Computed values

Compound  Symmetry  System  Method  Remark  Result
NbPd2  Immm  -  PBEsol + Boltzmann transport  the same calculation in r2SCAN missed its lab check  phonon-limited resistivity at 373 K (along a) 11.0 μΩ cm; phonon-limited resistivity at 373 K (along b) 12.2 μΩ cm; phonon-limited resistivity at 373 K (along c) 24.8 μΩ cm; phonon-limited resistivity at 373 K (averaged over directions) 14.1 μΩ cm
YNi4B  P6/mmm  -  RPBE + Boltzmann transport  the same calculation in r2SCAN missed its lab check  phonon-limited resistivity at 373 K (along a) 38.4 μΩ cm; phonon-limited resistivity at 373 K (along c) 13.1 μΩ cm; phonon-limited resistivity at 373 K (averaged over directions) 23.4 μΩ cm
epsilon1-Cu3Ge  -  a < b setting  PBEsol + Boltzmann transport  the same calculation in r2SCAN missed its lab check  phonon-limited resistivity at 373 K (along a) 7.74 μΩ cm; phonon-limited resistivity at 373 K (along b) 9.38 μΩ cm; phonon-limited resistivity at 373 K (along c) 11.9 μΩ cm; phonon-limited resistivity at 373 K (averaged over directions) 9.38 μΩ cm
CaZn5  P6/mmm  -  PBEsol + Boltzmann transport  the same calculation in r2SCAN missed its lab check  phonon-limited resistivity at 373 K (along a) 17.6 μΩ cm; phonon-limited resistivity at 373 K (along c) 11.9 μΩ cm; phonon-limited resistivity at 373 K (averaged over directions) 15.2 μΩ cm
Hf2Si  I4/mcm  -  PBEsol + Boltzmann transport  the same calculation in r2SCAN missed its lab check  phonon-limited resistivity at 373 K (along a) 41.6 μΩ cm; phonon-limited resistivity at 373 K (along c) 16.1 μΩ cm; phonon-limited resistivity at 373 K (averaged over directions) 27.2 μΩ cm
HfNi2Si2  I4/mmm  -  RPBE + Boltzmann transport  the same calculation in r2SCAN missed its lab check  phonon-limited resistivity at 373 K (along a) 21.8 μΩ cm; phonon-limited resistivity at 373 K (along c) 11.8 μΩ cm; phonon-limited resistivity at 373 K (averaged over directions) 17.0 μΩ cm
NiAs-type NiBi  -  -  r2SCAN + Boltzmann transport  this method missed its lab check  phonon-limited resistivity at 373 K (along a) 11.8 μΩ cm; phonon-limited resistivity at 373 K (along c) 16.0 μΩ cm; phonon-limited resistivity at 373 K (averaged over directions) 12.9 μΩ cm
Sc3MgRu2  P4/mmm  -  r2SCAN + Boltzmann transport  this method missed its lab check  phonon-limited resistivity at 373 K (along a) 16.5 μΩ cm; phonon-limited resistivity at 373 K (along c) 13.4 μΩ cm; phonon-limited resistivity at 373 K (averaged over directions) 15.3 μΩ cm
Ti3AlC2 MAX phase  -  -  r2SCAN + Boltzmann transport  this method missed its lab check  phonon-limited resistivity at 373 K (along a) 16.6 μΩ cm; phonon-limited resistivity at 373 K (along c) 86.0 μΩ cm; phonon-limited resistivity at 373 K (averaged over directions) 22.7 μΩ cm
η2-CuAl  C2/m  -  RPBE + Boltzmann transport  the same calculation in r2SCAN missed its lab check  phonon-limited resistivity at 373 K (xx, along a) 8.62 μΩ cm; phonon-limited resistivity at 373 K (yy, along b) 5.92 μΩ cm; phonon-limited resistivity at 373 K (zz) 7.16 μΩ cm; phonon-limited resistivity at 373 K (xz) 0.987 μΩ cm; phonon-limited resistivity at 373 K (averaged over directions) 7.00 μΩ cm
Nb2AlC MAX phase  -  -  r2SCAN + Boltzmann transport  this method missed its lab check  phonon-limited resistivity at 373 K (along a) 16.0 μΩ cm; phonon-limited resistivity at 373 K (along c) 78.7 μΩ cm; phonon-limited resistivity at 373 K (averaged over directions) 21.8 μΩ cm
ZrAu3  Pmmn  a < b setting  r2SCAN + Boltzmann transport  this method missed its lab check  phonon-limited resistivity at 373 K (along a) 41.0 μΩ cm; phonon-limited resistivity at 373 K (along b) 25.5 μΩ cm; phonon-limited resistivity at 373 K (along c) 53.9 μΩ cm; phonon-limited resistivity at 373 K (averaged over directions) 36.5 μΩ cm
Ta3Be2  P4/mbm  -  r2SCAN + spin-orbit coupling + Boltzmann transport  the same calculation in r2SCAN missed its lab check; the phonons aren't converged; the mean free path is too short for Boltzmann transport to be reliable  phonon-limited resistivity at 373 K (along a) 56.1 μΩ cm; phonon-limited resistivity at 373 K (along c) 29.5 μΩ cm; phonon-limited resistivity at 373 K (averaged over directions) 43.2 μΩ cm
ReBe2  P63/mmc  -  r2SCAN + spin-orbit coupling + Boltzmann transport  the same calculation in r2SCAN missed its lab check  phonon-limited resistivity at 373 K (along a) 25.2 μΩ cm; phonon-limited resistivity at 373 K (along c) 17.8 μΩ cm; phonon-limited resistivity at 373 K (averaged over directions) 22.1 μΩ cm